DFT results

Calculations on the Ta₂N(11-2-1)/MnO₂(100) interface with r²SCAN+rVV10 with HSE06 band edges (remark: this method failed a lab check: a barrier's change between two metals on one substrate) yield an n-type Schottky barrier height of 0.19 eV and a p-type Schottky barrier height of 1.59 eV. With r²SCAN+rVV10, we obtain for Pm-3n Nb3Te(110) on I-42d CuInTe2(110) (remark: this method failed a lab check: work of separation) an interfacial work of separation of 2.64 J/m².